compound, symmetry, system, method, remark, result
Pb2ZrTiO6, R3m, "Sn on Pb's site, on the 3a site with 9 O neighbours at a mean 2.77 Å", DFT-HSE06, -, d_NN(Sn–O) at q = +2 2.03 Å; magnitude of the Sn displacement from its lattice site for defect charge +2 0.53 Å; d_NN(Sn–O) at q = 0 2.20 Å; magnitude of the Sn displacement from its lattice site for defect charge 0 0.23 Å
disilicon dinitride oxide (Si2ON2), Cmc21, Sn incorporated on the Si sublattice, DFT-r2SCAN, this charge state isn't settled, d_NN(Sn–O) at q = +1 1.95 Å; magnitude of the Sn displacement from its lattice site for defect charge +1 0.14 Å
cubic Y2O3, Ia-3, "Sn on Y's site, on the 8a site with 6 O neighbours at a mean 2.28 Å", DD-RSH-CAM, -, d_NN(Sn–O) at q = -3 2.38 Å; magnitude of the Sn displacement from its lattice site for defect charge -3 0.76 Å
ceria (CeO2), Fm-3m, Sn on Ce's site, DD-RSH-CAM, this charge state isn't settled, d_NN(Sn–O) at q = 0 2.01 Å; magnitude of the Sn displacement from its lattice site for defect charge 0 0.00 Å
Y3Al5O12 garnet, -, Sn incorporated on the Y sublattice, DFT-r2SCAN, -, d_NN(Sn–O) at q = +1 2.16 Å; magnitude of the Sn displacement from its lattice site for defect charge +1 0.02 Å
ZrO2, P42/nmc, Sn on Zr's site, DFT-r2SCAN, this charge state isn't settled, d_NN(Sn–O) at q = +2 2.01 Å; magnitude of the Sn displacement from its lattice site for defect charge +2 0.08 Å
indium gallium zinc oxide (ZnInGaO4), R3m, Sn incorporated on the Ga sublattice, DFT-r2SCAN, -, d_NN(Sn–O) at q = +1 1.99 Å; magnitude of the Sn displacement from its lattice site for defect charge +1 0.01 Å
zirconium orthosilicate (ZrSiO4), I41/amd, Sn incorporated on the Zr sublattice, DD-RSH-CAM, this charge state isn't settled, d_NN(Sn–O) at q = -2 2.33 Å; magnitude of the Sn displacement from its lattice site for defect charge -2 0.00 Å
ferroelectric lithium tantalate, -, Sn incorporated on the Li sublattice, DFT-HSE06, this charge state isn't settled, d_NN(Sn–O) at q = +3 2.01 Å; magnitude of the Sn displacement from its lattice site for defect charge +3 0.08 Å; d_NN(Sn–O) at q = +1 2.26 Å; magnitude of the Sn displacement from its lattice site for defect charge +1 0.31 Å
B-tantala, C2/c, Sn incorporated on the Ta sublattice, DFT-HSE06, this charge state isn't settled, d_NN(Sn–O) at q = +1 1.93 Å; magnitude of the Sn displacement from its lattice site for defect charge +1 0.24 Å; d_NN(Sn–O) at q = 0 1.99 Å; magnitude of the Sn displacement from its lattice site for defect charge 0 0.16 Å; d_NN(Sn–O) at q = -1 1.97 Å; magnitude of the Sn displacement from its lattice site for defect charge -1 0.06 Å